We ran r²SCAN+rVV10 on In2ZrBr6 in P4/mnc and found that its formation energy is -1.24 eV per atom.

We ran r²SCAN+rVV10 on Cs2PbGeBr6 in Fm-3m and found that its formation energy is -1.34 eV per atom.